{"compound": "monoclinic Sr2GeO4", "space_group": "P2_1/c", "system": "H incorporated on the O sublattice (H(O)) (site 3 of 4), 1/16 substitution", "method": "DFT-HSE06", "energy of substitution [eV]": 4.97}
{"compound": "SnGe6Se3Te4", "space_group": "Cm", "system": "neutral Ge-on-Se antisite (site 1 of 3), 56-atom cell, from the pure elements", "method": "r2SCAN+SOC", "remark": "doubtful: it includes the strain energy of another functional's geometry", "E_f [eV]": 1.63}
{"compound": "rhombohedral V3TaTe8", "space_group": "R-3m", "method": "HSE06+D3(BJ)", "max. atomic spin moment m_s [Bohr magnetons]": 1.902}
{"compound": "chalcopyrite MgSiP2", "space_group": "I-42d", "system": "Nb incorporated on the Si sublattice (Nb(Si)), 1/10 substitution", "method": "DFT-r2SCAN", "a [Å]": 5.706, "lattice constant c [Å]": 10.38, "average bond length at the dopant site (4 nearest neighbors) [Å]": 2.401, "ΔV_atom/V_atom [%]": 1.642}
{"compound": "rhombohedral BSe", "space_group": "R-3m", "system": "atomically thin sheet, 1-layer-thick film", "method": "HSE12", "E_vac − E_VBM [eV]": 6.51}
{"compound": "orthorhombic AgAu4Pt", "space_group": "Cmc2_1", "method": "DFT-PBEsol", "N(E) within ~0.4 eV of E_F [states/eV per atom]": 0.351}
{"compound": "rhombohedral PrKS2 (11-20) surface", "space_group": "R-3m", "system": "4.1 Å thick film", "method": "MS0", "magnetization M [μB/atom]": 0.50}
{"compound": "hexagonal Sr4OCl6", "space_group": "P6_3mc", "system": "Pb incorporated on the Sr sublattice (Pb(Sr)) (10-fold site), 1/16 substitution", "method": "DFT (LDA)", "remark": "doubtful: it includes the strain energy of another functional's geometry", "energy of substitution [eV]": 4.30}
{"compound": "tetragonal Ni3CuY2Ge4", "space_group": "P-4m2", "system": "Pb incorporated on the Ge sublattice (Pb(Ge)) (site 2 of 3), 1/12 substitution", "method": "DFT-r2SCAN", "N(E) within ~0.4 eV of E_F [states/eV per atom]": 0.432}
{"compound": "SnGe3Se3Te", "space_group": "R3m", "system": "Cu substituting for Sn, 1 in 4", "method": "DFT-r2SCAN", "remark": "doubtful", "energy of substitution [eV]": 0.40}
{"compound": "Hf2NbGe", "space_group": "P4/mmm", "system": "neutral Ge-on-Hf antisite, 32-atom cell, from the pure elements", "method": "MACE-MPA-0 (machine-learned potential)", "E_f [eV]": 0.48}
{"compound": "rhombohedral Al4Cu2Ti (11-20) surface", "space_group": "R3m", "system": "4.2 Å thick film", "method": "DFT-PBEsol", "surface formation energy [J m⁻²]": 1.43}
{"compound": "tetragonal Al2Co2RhIrTi2", "space_group": "P-4m2", "system": "Hf incorporated on the Ti sublattice (Hf(Ti)), 1/8 substitution", "method": "SevenNet-l3i5 (machine-learned potential)", "energy of substitution [eV]": 0.26}
{"compound": "monoclinic Ga4NP2As", "space_group": "Cm", "system": "Si incorporated on the P sublattice (Si(P)) (site 2 of 4), 1/12 substitution", "method": "DFT-r2SCAN", "a [Å]": 6.476, "b-axis length [Å]": 3.740, "lattice constant c [Å]": 24.64, "average bond length at the dopant site (4 nearest neighbors) [Å]": 2.335, "ΔV_atom/V_atom [%]": 0.228}
{"compound": "orthorhombic Zn2NiPt6 (010) surface", "space_group": "Fmmm", "system": "11.2 Å thick film", "method": "DFT-r2SCAN", "remark": "doubtful", "surface formation energy [J m⁻²]": 1.72}
{"compound": "BaAg2TiF8", "space_group": "P2/m", "method": "HISS", "calculated widest gap in the density of states around E_F [eV]": 4.907, "calculated energy gap between occupied and unoccupied states [eV]": 4.907}
{"compound": "rhombohedral TaFeMg2O6", "space_group": "R3", "system": "Mn incorporated on the Fe sublattice (Mn(Fe)), 1/4 substitution", "method": "r2SCAN+rVV10", "remark": "not the ground state; doubtful: it includes the strain energy of another functional's geometry", "energy of substitution [eV]": -0.85}
{"compound": "monoclinic Ga2PAs", "space_group": "P2_1/m", "method": "WC", "volume per atom [Å³/atom]": 22.0}
{"compound": "rhombohedral BiScSr2O6 (11-20) surface", "space_group": "R-3", "system": "5.8 Å thick film", "method": "DFT-HSE06", "average nearest-neighbor distance [Å]": 2.078, "distance between the top and bottom atomic planes of the slab [Å]": 5.120, "shortest interatomic distance d_min [Å]": 1.893}
{"compound": "trigonal AlGeO3", "space_group": "P-31m", "method": "PET-OMat-S+D3(BJ) (machine-learned potential)", "volume per atom [Å³/atom]": 11.8}
{"compound": "tetragonal VTiAs (100) surface", "space_group": "P4/nmm", "system": "5.3 Å thick film", "method": "vdW-DF2", "calculated band-gap energy [eV]": 0.00}
{"compound": "Sc4In2O", "space_group": "I4/mmm", "system": "(001) surface, 15.1 Å film", "method": "DFT-r2SCAN", "N(E) within ~0.2 eV of E_F [states/eV per atom]": 0.481}
{"compound": "tetragonal SnZn2Se4", "space_group": "I-4", "system": "vanadium incorporated on the Sn sublattice, 1/5 substitution", "method": "DFT-HSE06", "calculated widest gap in the density of states around E_F [eV]": 1.552, "calculated energy gap between occupied and unoccupied states [eV]": 1.552, "net spin magnetic moment per cell [Bohr magnetons]": 1, "max. atomic spin moment m_s [Bohr magnetons]": 1.174}
{"compound": "trigonal Ni5Pd7Co2", "space_group": "P3m1", "method": "optPBE-vdW", "N(E) within ~0.4 eV of E_F [states/eV per atom]": 1.462, "spin polarisation near the Fermi level [%]": -59.62, "max. atomic spin moment m_s [Bohr magnetons]": 1.976}